Calculated properties

Within PET-OMAD-S+D3(BJ) (machine-learned potential), ordered In0.5Ga0.5Sb [#156] is found to have an E_form of 0.00 eV/atom.

Within DFT-PBE, epsilon-Ti2N [P42/mnm] is found to have a density of states within about 0.4 eV of the Fermi energy of 0.524 states/eV per atom.

Sb incorporated on the Si sublattice (Sb(Si)) (next to 1 Co and 3 Ni) in CoNi3Si8 [#47] (sublattice concentration 1/16) was studied in DFT-r2SCAN, where its density of states within about 0.4 eV of the Fermi energy equals 0.233 states/eV per atom.

Within HSE03, the (100) surface plane of ordered Hf0.25Zr0.25Ti0.5O2 [#44] (film thickness 10.1 Å) is found to have a theoretical Eg (direct) of 2.997 eV.

As measured, bulk PbSe (rocksalt, Fm-3m) has a smallest direct gap of 0.29 eV (300 K). Within DFT-HSE06, the (110) surface plane of clausthalite (lead selenide) (film thickness 8.8 Å) is found to have a theoretical Eg (direct) of 1.794 eV.

Within DFT-PBE, the (100) surface plane of Pt2Pd3 [#12] (film thickness 4.0 Å) is found to have a density of states within about 0.2 eV of the Fermi energy of 1.865 states/eV per atom.

Within DFT (LDA), a (001) film of Ba2CuO3 (about 13 Å thick (on the ordered crystal's own axes), with Pb for the outermost Ba) (remark: doubtful) is found to have a density of states within about 0.2 eV of the Fermi energy of 0.107 states/eV per atom.

Within DFT-PBEsol, the (010) surface plane of orthorhombic platinum silicide [#62] (film thickness 7.2 Å) is found to have a surface energy per unit area of 1.72 J/m^2.

Within DFT-PBEsol, Ti4CoIr3Sb4 [#215] is found to have an E_form of -0.78 eV/atom.

The (110) surface plane of NiCu [#221] (film thickness 7.9 Å) was studied in DFT (LDA) (remark: doubtful: it includes the strain energy of another functional's geometry), where its surface energy per unit area equals 2.26 J/m^2.

Within DFT-PBE, Ge incorporated on the Si sublattice (Ge(Si)) (next to 2 Ni, 1 Pd and 4 Pt) in Pt3Pd2Ni3Si4 [#6] (sublattice concentration 1/8) is found to have a density of states within about 0.4 eV of the Fermi energy of 0.222 states/eV per atom.

Within LAK, a neutral N interstitial (N(i)) in NbWMoSi6 [#44] (27-atom host supercell) is found to have a density of states within about 0.4 eV of the Fermi energy of 0.193 states/eV per atom.

A 2D form of TiSnS4 [#8] (1 ML) was studied in DFT (LDA), where its theoretical bandgap energy equals 0.00 eV.

L12 Ag3In was studied in PET-OMat-S (machine-learned potential), where its E_form equals -0.05 eV/atom.

Sn substituting for Zr (site 1 of 2) in HfZr3O8 [Amm2] (1 in 6) was studied in DFT-PBE, where its theoretical max. energy gap near EF equals 3.910 eV and its theoretical E_LUMO − E_HOMO equals 3.910 eV.

The (100) surface plane of LiFeP [#129] (film thickness 3.7 Å) was studied in DFT-PBEsol (remark: doubtful), where its WF equals 4.07 eV.

Within DFT-r2SCAN, a neutral C-site vacancy (V(C)) in Zr2CN [#123] (pure-element reservoirs, 32-atom supercell) is found to have an E_f of 1.63 eV.

The (001) surface plane of PdNiSi2 [#11] (film thickness 11.7 Å) was studied in DFT-PBE (remark: doubtful: it includes the strain energy of another functional's geometry), where its surface energy per unit area equals 1.69 J/m^2.

Within DFT-PBEsol, ordered BaSi0.75Ge0.25O3 [#1] is found to have a ρ_calc of 4.640 g/cm³, an average distance from each atom to its closest neighbor of 1.841 Å, a lattice parameter along the a axis of 4.565 Å, a cell length b of 5.611 Å, a length of lattice vector c of 12.55 Å and a Ge–neighbour distance averaged over the 4 closest atoms of 1.766 Å.

Within DFT-PBE, ordered Sn0.5Si0.5 [#216] is found to have a cell volume per atom of 27.9 Å³/atom.

Within PET-OMAD-S (machine-learned potential), neutral antisite Sb on the Bi sublattice (Sb(Bi)) in Ge2BiSbTe5 [#8] (pure-element reservoirs, 36-atom supercell) is found to have an E_f of 0.18 eV.

Within DFT-r2SCAN, the (110) surface plane of WMn2Sn [#225] (film thickness 4.3 Å) (remark: doubtful: it includes the strain energy of another functional's geometry) is found to have a surface energy per unit area of 2.06 J/m^2.

Within DFT-PBE, Hf2CN [C2/m] is found to have a shortest nearest-neighbor distance of 2.237 Å.

A neutral C vacancy in otavite (CdCO3) [R-3c] (30-atom cell, from the pure elements) was studied in DFT-PBEsol, where its E_f equals 6.47 eV.

Within PW91, the (11-20) surface plane of SrSi2 (strontium disilicide) [#166] (film thickness 9.7 Å) is found to have a density of states within about 0.2 eV of the Fermi energy of 0.504 states/eV per atom.

Within r2SCAN+D4, the (110) surface plane of zincblende silicon carbide (12.3-Å-thick slab passivated with hydrogen) is found to have an electron affinity (EA) of 3.10 eV.

Cr3Si (trichromium silicide) [#225] was studied in DFT-PBE (remark: doubtful), where its density of states within about 0.2 eV of the Fermi energy equals 0.690 states/eV per atom, its average Fermi velocity equals 2.700 10⁵ m/s, its DOS spin polarization near EF equals -23.21 % and its maximum atom-resolved spin moment equals 1.314 μ_B.

The (101) surface plane of L10 NiPt [#123] (film thickness 13.0 Å) was studied in DFT-r2SCAN (remark: doubtful: it includes the strain energy of another functional's geometry), where its surface energy per unit area equals 1.78 J/m^2.

CuZnO2 [#156] was studied in DFT-r2SCAN, where its E_form equals -1.06 eV/atom.

The (010) surface plane of PtPdCu2 [#12] (film thickness 4.1 Å) was studied in SevenNet-l3i5 (machine-learned potential), where its surface energy per unit area equals 1.80 J/m^2.

Within DFT-PBEsol, the (11-20) surface plane of AlBSb2 [#160] (film thickness 8.0 Å) is found to have a theoretical Eg (direct) of 0.627 eV.

Within SevenNet-l3i5 (machine-learned potential), the (11-20) surface plane of Ga2AlAs3 [#156] (film thickness 6.1 Å) is found to have a surface energy per unit area of 0.62 J/m^2.